{"formula": "Ca4Bi4O8I3Br", "sg": "Cm", "xc": "PBEsol", "crystallographic density Dx [g/cm3]": 6.366, "mean NN distance [Å]": 2.492, "unit cell dimension a [Å]": 11.37, "length of lattice vector b [Å]": 11.25, "cell length c [Å]": 7.056, "conventional unit-cell parameter β [deg]": 113.7}
{"formula": "YLu2AlN", "sg": "P4/mmm, No. 123", "xc": "r²SCAN", "crystallographic density Dx [g/cm3]": 7.812, "mean NN distance [Å]": 2.521, "average distance from Y to its 2 nearest neighbors [Å]": 2.372, "average distance from Lu to its 2 nearest neighbors [Å]": 2.318}
{"formula": "V5SeS3", "sg": "Cm, No. 8", "xc": "r²SCAN", "crystallographic density Dx [g/cm3]": 5.482, "mean NN distance [Å]": 2.363, "unit cell dimension a [Å]": 12.68, "length of lattice vector b [Å]": 3.205, "cell length c [Å]": 8.902, "conventional unit-cell parameter β [deg]": 133.9}
{"formula": "Pd2PtF9", "sg": "P321, No. 150", "xc": "PBEsol", "crystallographic density Dx [g/cm3]": 4.923, "mean NN distance [Å]": 1.976, "unit cell dimension a [Å]": 5.655, "cell length c [Å]": 7.051, "average distance from Pd to its 6 nearest neighbors [Å]": 2.041, "average distance from Pt to its 6 nearest neighbors [Å]": 1.961}
{"formula": "HfZr2TiS6O2", "sg": "C2, No. 5", "xc": "HSE06", "crystallographic density Dx [g/cm3]": 3.954, "mean NN distance [Å]": 2.193, "unit cell dimension a [Å]": 6.972, "length of lattice vector b [Å]": 10.96, "cell length c [Å]": 6.962, "conventional unit-cell parameter β [deg]": 90.51}
{"formula": "Pd2AgSn", "sg": "C2/m", "xc": "PBEsol", "crystallographic density Dx [g/cm3]": 11.16, "mean NN distance [Å]": 2.807, "average distance from Ag to its 12 nearest neighbors [Å]": 2.853}
{"formula": "ZnHg7Se2Te4S2", "sg": "P1, No. 1", "xc": "PBEsol", "crystallographic density Dx [g/cm3]": 7.715, "mean NN distance [Å]": 2.560, "unit cell dimension a [Å]": 8.384, "length of lattice vector b [Å]": 8.431, "cell length c [Å]": 8.632, "average distance from Zn to its 4 nearest neighbors [Å]": 2.487}
{"formula": "VCuAu", "sg": "Ama2, No. 40", "xc": "PBEsol", "crystallographic density Dx [g/cm3]": 12.38, "mean NN distance [Å]": 2.632, "unit cell dimension a [Å]": 4.425, "length of lattice vector b [Å]": 4.702, "cell length c [Å]": 8.034, "average distance from Au to its 10 nearest neighbors [Å]": 2.697}